{"formula": "β-Si3N4(0001) with 6.0 NH2 and 6.0 NH per nm²", "case": "reaction N-SiH2(NEt2)* + N → N-SiH2(NEtCHMe)* + NH (hydrogen abstraction by a radical; following N-H* + SiH2(NEt2)2 → N-SiH2(NEt2)* + HNEt2; the grafted Si is bonded to one NH of the surface), 1.50 nm² cell", "xc": "r²SCAN+rVV10", "highest occupied orbital energy E_HOMO of the unreacted slab (vacuum level at zero) [eV]": -4.36, "E_LUMO − E_vac of the slab before reaction [eV]": -0.57, "change in the slab's outward dipole per supercell on going from the initial surface to the saddle point [e Å]": -0.52}
{"formula": "AlN(10-10), with one NH2 on each top Al and one H on each top N", "case": "reaction N-AlMe(OiPr)* + NH2 → N-Al(OiPr)(CH2)* + NH3 (hydrogen abstraction by a radical; following N-H* + AlMe2(OiPr) → N-AlMe(OiPr)* + CH4; the grafted Al is bonded to one N and one NH2 of the surface), 0.93 nm² cell", "xc": "r²SCAN+rVV10", "highest occupied orbital energy E_HOMO of the unreacted slab (vacuum level at zero) [eV]": -5.24, "E_LUMO − E_vac of the slab before reaction [eV]": -1.06, "change in the slab's outward dipole per supercell on going from the initial surface to the saddle point [e Å]": 0.13}
{"formula": "dimerized Ge(100)-(2×1) with one terminal Ge-H bond per dimer atom", "case": "etch step (*Ge)2(*GeH)GeH + H2(g) → (*Ge)(*GeH)GeH2 + *GeH (H2 breaking the Ge-Ge back bond), 1.28 nm² cell", "xc": "r²SCAN+rVV10", "remark": "its k-points omit Γ, so the gap may be too wide", "slab valence band maximum (VBM) including surface states, relative to vacuum, before reaction [eV]": -4.93, "vacuum-aligned LUMO level of the starting slab [eV]": -3.54}
{"formula": "Si(111):H with one H on every top-layer Si atom, after uptake of 3.5 HF per nm²", "case": "1.15 nm² cell", "xc": "HSE06//r²SCAN+rVV10", "remark": "a rebuilt layer, which a real surface needn't reach; r2SCAN+rVV10 missed its lab check on level shifts", "energy of the slab's highest occupied electronic state, with the vacuum level at zero [eV]": -5.74, "CBM of the slab vs. vacuum [eV]": -3.90}
{"formula": "non-crystalline TiO2 with 4.1 surface OH groups per square nanometer", "case": "inhibitor layer of bis(dimethylamino)dimethylsilane (bound by SiMe2(NMe2)2 + H* → SiC4H12N* + C2H7N), 1.46 nm² cell, 0.7 molecules per nm²", "xc": "r²SCAN+rVV10", "remark": "one patch of a glass that a learned potential made", "top of the occupied states of the slab on the absolute (vacuum) energy scale [eV]": -6.20, "LUMO energy of the slab relative to the vacuum level [eV]": -3.96}
{"formula": "hydroxylated (101) face of α-cristobalite (SiO2) bearing 4.9 Q³ silanols per nm²", "case": "etch step (*O)2ZrF2 + H2O(g) → (*O)ZrF2(OH)···*OH (H2O adding across the Zr-O back bond; once the site has reacted with 1 HF; Zr in place of the reacting Si atom; the site also has a dative bond to *OH), 1.63 nm² cell", "xc": "r²SCAN+rVV10", "slab valence band maximum (VBM) including surface states, relative to vacuum, before reaction [eV]": -8.28, "vacuum-aligned LUMO level of the starting slab [eV]": -2.11, "μ_⊥(TS) − μ_⊥(initial surface) per cell, positive toward the vacuum [e Å]": -0.02}
{"formula": "amorphous HfO2 with 6.7 OH per nm², after replacing 5.0 OH per nm² by Br", "case": "1.20 nm² cell", "xc": "r²SCAN+rVV10", "remark": "a rebuilt layer, which a real surface needn't reach; one patch of a glass that a learned potential made", "energy of the slab's highest occupied electronic state, with the vacuum level at zero [eV]": -7.38, "CBM of the slab vs. vacuum [eV]": -3.41}
{"formula": "hydrogen-passivated Si0.5Ge0.5(100)-2×1 surface with a single H bonded to every dimer atom", "case": "etch step (*Ge)Si(OH)3 + H2O(g) → *GeH + Si(OH)4(g) (H2O breaking the last Si-Ge back bond; once the site has reacted with 2 H2O), at the Si that starts bonded to O at 1.63, O at 1.64, O at 1.64 and Ge at 2.39 Å, whose 2.39 Å bond breaks, 1.22 nm² cell", "xc": "r²SCAN+rVV10", "remark": "its k-points omit Γ, so the gap may be too wide; one random arrangement of the alloy", "slab valence band maximum (VBM) including surface states, relative to vacuum, before reaction [eV]": -5.14, "vacuum-aligned LUMO level of the starting slab [eV]": -3.40}
{"formula": "initially bare monoclinic ZrO2(-111), after adsorbing 1.5 HCl per nm²", "case": "1.33 nm² cell", "xc": "HSE06//r²SCAN+rVV10", "energy of the slab's highest occupied electronic state, with the vacuum level at zero [eV]": -7.65, "CBM of the slab vs. vacuum [eV]": -2.50}
{"formula": "4H-SiC(0001), with one OH on each top Si atom", "case": "etch step (*C)3Si(OH) + HF(g) + H2O(g) → (*C)2SiF(OH) + *CH + H2O(g) (HF breaking the Si-C back bond, with H2O as the proton's relay), 0.98 nm² cell", "xc": "r²SCAN+rVV10", "remark": "on the hexagonally stacked one of this polytype's two terraces", "slab valence band maximum (VBM) including surface states, relative to vacuum, before reaction [eV]": -5.79, "vacuum-aligned LUMO level of the starting slab [eV]": -3.01, "slab HOMO energy vs. vacuum after reaction, with any gas-phase product removed [eV]": -6.00, "bottom of the slab's unoccupied states relative to vacuum at the end of the step, with any evolved gas removed [eV]": -3.27}
{"formula": "bare (110) face of InP", "case": "reaction AsH2C(CH3)3(g) → AsHC(CH3)3* + H* (dissociative adsorption; AsHC(CH3)3 goes to the In atom and H to the P atom) at two bonded surface atoms (bare In and bare P), 1.47 nm² cell", "xc": "r²SCAN+rVV10", "remark": "its k-points omit Γ, so the gap may be too wide", "highest occupied orbital energy E_HOMO of the unreacted slab (vacuum level at zero) [eV]": -5.61, "E_LUMO − E_vac of the slab before reaction [eV]": -3.66}
{"formula": "chlorinated (0001) face of α-phase Al2O3 with surface densities of 5.1 nm⁻² for terminal Cl and 5.1 nm⁻² for μ-OH", "case": "etch step *AlCl + *O + HF(g) + H2O(g) → *AlCl-F + *O-H + H2O(g) (HF splitting its H-F bond over AlCl and O, with H2O as the proton's relay), 1.37 nm² cell", "xc": "r²SCAN+rVV10", "slab valence band maximum (VBM) including surface states, relative to vacuum, before reaction [eV]": -8.77, "vacuum-aligned LUMO level of the starting slab [eV]": -2.81, "slab HOMO energy vs. vacuum after reaction, with any gas-phase product removed [eV]": -8.73, "bottom of the slab's unoccupied states relative to vacuum at the end of the step, with any evolved gas removed [eV]": -2.90}